Crystal & Space group & Case & Theory & Remark & Result \\
\hline
Au2GaSb & I-42d & (110) surface, 8.0 Å film & PBEsol & doubtful: the cells may differ in a second way, such as a distortion that only some of them made, so their differences needn't come from the stated change & surface energy 0.52 J/m² \\
monoclinic HfS3 & P21/m & aluminum replacing hafnium, sublattice concentration 1/8 & rVV10 & - & net spin moment of the cell 1 μB; largest spin moment on one atom 0.139 μB \\
cubic MgZrCo2 & Fm-3m & (1 1 0)-oriented surface, 6.5 Å thick film & r2SCAN & - & work function 4.12 eV \\
cubic Ti2Ru6C & Fm-3m & - & MS-B86bl & - & density of states within about 0.4 eV of the Fermi level 0.950 states/eV per atom \\
Ca3CoRhO6 & R-3c & - & PBEsol & doubtful: the run may have ended in a false, metastable or unconverged electronic or spin state & density of states within about 0.4 eV of the Fermi level 0.448 states/eV per atom; spin polarisation near the Fermi level -57.50 % \\
hexagonal Ni2Mo3O8 & P63mc & niobium replacing molybdenum, sublattice concentration 1/6 & PBEsol+U & doubtful: the cells may differ in a second way, such as a distortion that only some of them made, so their differences needn't come from the stated change & net spin moment of the cell 9 μB \\
rock-salt TaC & Fm-3m & Mg substituting for Ta, 1 in 16 & optPBE-vdW & doubtful & density of states within about 0.4 eV of the Fermi level 0.329 states/eV per atom \\
SrPbZnReO6 & I-4 & - & MS-PBEl & - & density of states within about 0.4 eV of the Fermi level 0.354 states/eV per atom; spin polarisation near the Fermi level 70.49 %; largest spin moment on one atom 0.790 μB \\
trigonal LaRhIn & P31m & neutral lanthanum antisite on the indium site, supercell of 27 atoms & rev-vdW-DF2 & - & density of states within about 0.4 eV of the Fermi level 0.711 states/eV per atom \\
hexagonal Na2TaVSe4 & P-6m2 & (11-20)-oriented surface, 3.5 Å thick film & HSE06 & - & magnetic moment 0.25 μB per atom \\
NbVC & C2/m & (010) surface, 7.5 Å film & HSE06 & - & calculated band gap 0.00 eV \\
hexagonal TiCuAl & P-6m2 & (11-20)-oriented surface, 4.2 Å thick film & PET-OMat-S (machine-learned potential) & - & surface energy 1.63 J/m² \\